Simulation summary

compound & symmetry & system & theory & remark & electron effective mass [m_0] \\
\hline
CdZn$_4$Te$_5$ & I$\bar{4}$ & - & PBEsol & - & 0.08 \\
InGaS$_2$ & P6$_3$mc & - & r²SCAN+D4 & - & 0.20 \\
La2YIn3SeS5 & Cm & - & r²SCAN & - & 0.88 \\
RbKMgH$_4$ & I4mm & - & LDA & - & 0.42 \\
Sr$_2$Ag$_2$ZrS$_5$ & C2/m & - & LDA & doubtful: the gap is so narrow that the bands may be inverted & 0.43 \\
PbB2O3F2 & P31m & - & TPSS & - & 0.95 \\
As2OSeS & C2/m & - & r²SCAN+rVV10 & - & 0.38 \\
Hf$_3$Zr$_2$S$_2$Se$_8$ & Cm & - & r²SCAN+rVV10 & doubtful & 0.52 \\
RbHg$_2$InTe$_4$ & I222 & - & PBEsol & - & 0.24 \\
HfSSe & C2/m & atomically thin sheet, thickness of 2 layers & HSE06+D3(BJ) & - & 0.37 \\
Ba$_2$GeO$_4$ & P2$_1$/m & - & PBEsol & - & 0.42 \\
half-Heusler HfPtPb & F$\bar{4}$3m & - & vdW-DF-C09 & - & 0.72 \\
Al$_3$B$_5$N$_5$P$_3$ & Cm & - & rVV10 & - & 0.97 \\
InGaSeTe & P3m1 & - & r²SCAN+D3(BJ)-ATM & - & 0.17 \\
InAl2PSb2 & Imm2 & - & optB86b-vdW & doubtful & 0.09 \\
SbSeCl & R$\bar{3}$m & atomically thin sheet, layer count 1 & r²SCAN+D4 & - & 0.21 \\
ZrSnS3Se & Pmn21 & - & r²SCAN+D3(BJ) & - & 0.50 \\
MgSn$_4$ZnO$_6$ & Cm & atomically thin sheet, layer count 1 & rVV10 & - & 0.95 \\
CaAl2Te4 & P4/nbm & - & GAM & - & 0.26 \\
Mg$_2$InAsN$_4$ & Pmn2$_1$ & - & r²SCAN & - & 0.21 \\
CaMgP$_2$Se$_6$ & R3 & atomically thin sheet, layer count 1 & r²SCAN+rVV10 & - & 0.47 \\
CdMg4O5 & I-4 & - & N12 & - & 0.35 \\
Ca2PbBr6 & C2/m & - & r²SCAN+rVV10+SOC & - & 1.34 \\
TeP$_2$O$_6$F$_2$ & P$\bar{3}$ & - & N12-SX & - & 1.25 \\